With GGA-PBEsol, we obtain for S_P (site 4 of 4) in Al₃In₃P₄As₂ (space group P3m1) (1 out of 12) a substitution energy of 0.1 eV.
With r²SCAN, we obtain for V_Bi[0] in a sheet of Bi₂Sb₂S₃Te₃ (supercell size: 20 atoms, reference: pure elements) (remark: doubtful) a formation energy of 2.2 eV.
Calculations on a sheet of TaMoSe3Te with r²SCAN yield a lattice constant a of 3.451 Å, a lattice constant b of 11.90 Å and a height between the outermost atoms of 3.850 Å.
With r2SCAN+SOC, we obtain for Ba_Sr (next to 4 Sn and 12 Zn) in Sn₃Zn₅Sr₂ (space group Cmm2) (1 out of 6) a density of states within about 0.4 eV of the Fermi level of 0.264 states/eV per atom.
With HSE, we obtain for the (100) surface of Zn₂CdO₃ (space group I4̄m2) (9.9 Å thick film) an ionization potential of 6.4 eV.
Calculations on Al₂Nb₃ZrC₂ (space group P3m1) with DFT-LDA yield a density of states within about 0.2 eV of the Fermi level of 0.396 states/eV per atom.
With HSEsol, we obtain for Ti_Co in CsCl-type CoSi (25% Ti-doped) a density of states within about 0.4 eV of the Fermi level of 0.399 states/eV per atom, a spin polarisation near the Fermi level of -33.69 %, a net spin moment of the cell of 2.23 μB and a largest spin moment on one atom of 0.991 μB.
Calculations on Zr_Pd[0] in PdNbZr₂ (space group P4/mmm) (32-atom host supercell) with r²SCAN yield a mean outward shift of the defect site's first shell of neighbours of 0.074 Å and a largest shift of a host atom of 0.162 Å.
Calculations on the (101̄0) surface of ZnSc₃N (space group R3̄c) (5.3 Å thick film) with HSE yield a work function of 3.1 eV.
Calculations on Lu_Sr in SrLiP (space group P6̄m2) (1 out of 8) with PBEsol+D3(BJ) (remark: doubtful: the moment doesn't fit the electron count, so bands are partly filled on this k-mesh) yield a net spin moment of the cell of 0.815 μB and a largest spin moment on one atom of 0.035 μB.
Calculations on Ga₄NP₃ (space group Pmm2) with HSE yield a calculated widest gap near the Fermi level of 0.650 eV and a calculated gap between filled and empty levels of 0.650 eV.
With PBEsol+DMFT, we obtain for Cu₄Co₃ (space group R3m) a largest lasting moment of a d shell in the paramagnet of 0.850 μB and a largest instantaneous moment of a d shell of 1.619 μB.
Calculations on Al₂CuSe₃I (space group Cm) with HSE yield a calculated band gap of 2.3 eV.
With GGA-PBEsol, we obtain for the (001) surface of SnV (space group I4/mmm) (7.4 Å thick film) (remark: doubtful) a density of states within about 0.2 eV of the Fermi level of 0.828 states/eV per atom.
Calculations on a neutral N vacancy (next to 2 Al and 2 Ga) in InGaAl3N5 (space group Cm) (30-atom cell) with r²SCAN yield a mean outward shift of the defect site's first shell of neighbours of -0.021 Å and a largest shift of a host atom of 0.090 Å.
Calculations on a vanadium-for-Mo substitution in A15 Mo₃Ge (1 out of 24) with HSE yield a substitution energy of -0.7 eV.
With HSE, we obtain for W_Ti[0] (6-fold site) in W₂Ti₂C₃ (space group R3m) (supercell size: 28 atoms, reference: pure elements) (remark: doubtful: it includes the strain energy of another functional's geometry) a formation energy of 1.6 eV.
Calculations on the (100) surface of PtPdCaGe₂ (space group P4/nmm) (8.6 Å thick film) with DFT-LDA yield a work function of 4.1 eV.
Calculations on the (101̄0) surface of ZnYMg (space group P6̄2m) (19.3 Å thick film) with BLYP yield a work function of 2.8 eV.
With GGA-PBEsol, we obtain for the (112̄0) surface of Ni₂Co₃Fe₂ (space group R3m) (3.7 Å thick film) a surface energy of 2.8 J/m².
With GGA-PBEsol, we obtain for HgP2 (space group Cm) (remark: doubtful: it relaxed to a cell whose proportions differ from the given one's by over 8%; without LO-TO splitting) a highest zone-center phonon frequency of 534 cm⁻¹.
With PET-OMat-S (machine-learned potential), we obtain for Co₂Fe₃CrY₂C₂ (space group Fmmm) a formation energy of 0.0 eV per atom.
Calculations on a 2D form of As₂O₃ (space group P2₁) (N = 2 layers) with HSE06+D3 yield an electron affinity of 1.8 eV.
With GGA-PBEsol, we obtain for In_Ge (site 1 of 6) in SnGe₃Si (space group Cm) (1 out of 18) a substitution energy of 0.5 eV.